DFT results

| compound | functional | remark | result |
|---|---|---|---|
| Ni₃S₂(101̄1) (R32) on a Ba₃In₂O₆(001) (I4/mmm) substrate | r2SCAN+rVV10 with HSE06 band edges | this method failed a lab check: a barrier's change between two metals on one substrate | Ec − EF at the interface 0.0257 eV; EF − Ev at the interface 2.09 eV |
| NbRu(110) (P4/mmm) on a Pb₂OClF(010) (Cmme) substrate | r2SCAN+rVV10 with HSE06 band edges | this method failed a lab check: a barrier's change between two metals on one substrate | Ec − EF at the interface 0.524 eV; EF − Ev at the interface 2.81 eV |
| Fm-3m Ag(100) on Cmce LaOS(110), fit 3 | r2SCAN+rVV10 with HSE06 band edges | this method failed a lab check: a barrier's change between two metals on one substrate | Ec − EF at the interface 1.80 eV; EF − Ev at the interface 0.715 eV |
| Pt(110) (Fm3̄m) on a RuSb₂(110) (Pnnm) substrate, coincidence cell 2 | r2SCAN+rVV10 with HSE06 band edges | this method failed a lab check: a barrier's change between two metals on one substrate | Ec − EF at the interface 0.00985 eV; EF − Ev at the interface 0.512 eV |
| LaMg₂(111) (Fd3̄m) on a Na₃P(0001) (P6₃/mmc) substrate | r2SCAN+rVV10 with HSE06 band edges | this method failed a lab check: a barrier's change between two metals on one substrate | Ec − EF at the interface -0.174 eV; EF − Ev at the interface 1.33 eV |
| Au(100) (Fm3̄m) on a Lu₂Si₂O₇(110) (C2/m) substrate | r2SCAN+rVV10 with HSE06 band edges | this method failed a lab check: a barrier's change between two metals on one substrate | Ec − EF at the interface 3.18 eV; EF − Ev at the interface 3.55 eV |
| Hf₅Ge₃(101̄0) (P6₃/mcm) on an Al₅C₃N(0001) (P6₃/mmc) substrate | r2SCAN+rVV10 with HSE06 band edges | this method failed a lab check: a barrier's change between two metals on one substrate | Ec − EF at the interface 0.210 eV; EF − Ev at the interface 2.09 eV |
| Fm-3m PtSn2(110) on Cm B4C(010) | r2SCAN+rVV10 with HSE06 band edges | this method failed a lab check: a barrier's change between two metals on one substrate | Ec − EF at the interface 2.07 eV; EF − Ev at the interface 1.71 eV |
| amorphous Hf0.9Zr0.1O2 on 4H-SiC | r2SCAN with hybrid band edges | a learned potential made the glass; this method failed a lab check: barrier for electrons | electron barrier height 0.935 eV |
| Im-3m Fe(110) on F-43m CdS(110) | r2SCAN+rVV10 with HSE06 band edges | this method failed a lab check: a barrier's change between two metals on one substrate | Ec − EF at the interface -0.217 eV; EF − Ev at the interface 2.33 eV |
| Nb₃Au(111) (Pm3̄n) on a Ba₂Bi₂O₅(100) (P2₁/c) substrate | r2SCAN+rVV10 with HSE06 band edges | this method failed a lab check: a barrier's change between two metals on one substrate | Ec − EF at the interface 0.728 eV; EF − Ev at the interface 2.00 eV |
| CuPd(110) on top of trigonal boria-structured B₂O₃(011̄1) | r2SCAN+rVV10 with HSE06 band edges | - | Ec − EF at the interface 3.57 eV |
| Cu(100) (Fm3̄m) on a K₂PtS₂(001) (Immm) substrate | r2SCAN+rVV10 with HSE06 band edges | this method failed a lab check: a barrier's change between two metals on one substrate | Ec − EF at the interface 1.83 eV; EF − Ev at the interface 0.572 eV |
| NbN(100) (Fm3̄m) on a SrH₂(001) (Pnma) substrate | r2SCAN+rVV10 with HSE06 band edges | this method failed a lab check: a barrier's change between two metals on one substrate | Ec − EF at the interface 0.521 eV; EF − Ev at the interface 3.69 eV |
| GaN–Al₀.₆Y₀.₄O₁.₅ interface | r2SCAN with hybrid band edges | a learned potential made the glass; this method failed a lab check: barrier for electrons | electron barrier height 2.04 eV |
| Al(111) (Fm3̄m) on a Bi₂Ti₄O₁₁(201) (C2/c) substrate | r2SCAN+rVV10 with HSE06 band edges | this method failed a lab check: a barrier's change between two metals on one substrate | Ec − EF at the interface 0.236 eV; EF − Ev at the interface 3.32 eV |
| Pd(110) (Fm3̄m) on a ScAlN₂(110) (Pmc2₁) [wurtzite (10-10)] substrate | r2SCAN+rVV10 with HSE06 band edges | this method failed a lab check: a barrier's change between two metals on one substrate | Ec − EF at the interface 2.59 eV; EF − Ev at the interface 1.62 eV |
| TiN(100) (Fm3̄m) on a BaSnO₃(100) (Pm3̄m) substrate | r2SCAN+rVV10 with HSE06 band edges | this method failed a lab check: a barrier's change between two metals on one substrate | Ec − EF at the interface -1.22 eV; EF − Ev at the interface 3.80 eV |
| Tb(101̄1) (P6₃/mmc) on a NaH(100) (Fm3̄m) substrate | r2SCAN+rVV10 with HSE06 band edges | this method failed a lab check: a barrier's change between two metals on one substrate; 4f levels left out | Ec − EF at the interface 0.869 eV; EF − Ev at the interface 4.03 eV |
| RuO₂(110) (P4₂/mnm) on a LaSF(001) (P4/nmm) substrate | r2SCAN+rVV10 with HSE06 band edges | this method failed a lab check: a barrier's change between two metals on one substrate | Ec − EF at the interface 0.983 eV; EF − Ev at the interface 1.37 eV |
| TiN(100) (Fm3̄m) on a TiPtGe(100) (F4̄3m) substrate | r2SCAN+rVV10 with HSE06 band edges | this method failed a lab check: a barrier's change between two metals on one substrate | Ec − EF at the interface 1.06 eV; EF − Ev at the interface 0.443 eV |
| PtGe/Ga₂AsSb(001) interface | r2SCAN with HSE06 band edges | this method failed a lab check: a barrier's change between two contacts on one III–V crystal; this method failed a lab check: a barrier's change between two nitrides or other such compounds on Si or Ge | Ec − EF at the interface 0.174 eV; EF − Ev at the interface 0.238 eV |
| ScPd₃(100) (Pm3̄m) on a Bi₂TeO₆(010) (Cmce) substrate | r2SCAN+rVV10 with HSE06 band edges | this method failed a lab check: a barrier's change between two metals on one substrate | Ec − EF at the interface 0.135 eV; EF − Ev at the interface 2.83 eV |
| Al(111) (Fm3̄m) on a KInTe₂(100) (I4/mcm) substrate | r2SCAN+rVV10 with HSE06 band edges | this method failed a lab check: a barrier's change between two metals on one substrate | Ec − EF at the interface 0.150 eV; EF − Ev at the interface 1.46 eV |